Simulation summary

Cu3AsS2Se2 (#42) (under biaxial strain of +2.4% in the (100) plane) was studied in GGA-PBEsol, where its D(E) averaged from about 0.2 eV below to about 0.2 eV above EF equals 0.350 states/eV per atom, its energy difference ΔE with respect to the unstrained lattice equals 8.372 meV atom⁻¹ and its average of the two in-plane principal stresses (tension taken as positive) equals 2.807 GPa. zinc thiogallate (#164) was studied in PBEsol+D3(BJ), where its theoretical min. direct gap equals 0.608 eV. Within ωB97X, quartz-type germania (under uniaxial strain of +1.5% in the [1-100] direction, other dimensions fixed) is found to have a theoretical E_gap of 10.50 eV. Measurements on unstrained GeO2 (hexagonal, quartz type, P3121) find a band gap of 6.6 eV. CuFeNb3 (#69) (under biaxial strain of -0.75% in the (001) plane) was studied in GGA-PBEsol, where its mean atomic volume equals 15.5 A^3/atom. TaSi3C4 (Amm2) was studied in MACE-MPA-0 (machine-learned potential), where its lowest optical phonon frequency at Γ (imaginary shown as negative) equals 134.9 1/cm. Fe6Si (#166) (at 5 GPa) was studied in GGA-PBEsol, where its net spin moment equals 1.64 Bohr magnetons per atom. Within HSE06 hybrid DFT, BaCa2Hg4 (Immm) is found to have a heat of formation of -0.53 eV atom⁻¹. Within HLE17, Ni2CoMoSi5 (#44) (under biaxial strain of +2% in the (100) plane) is found to have a D(E) averaged from about 0.2 eV below to about 0.2 eV above EF of 0.562 states/eV per atom.